Computed values

Calculations on γ-magnesium orthogermanate (at 5 gigapascals) with WC (remark: doubtful) yield a direction-averaged hole mass m_h (harmonic mean) of 0.883 m0.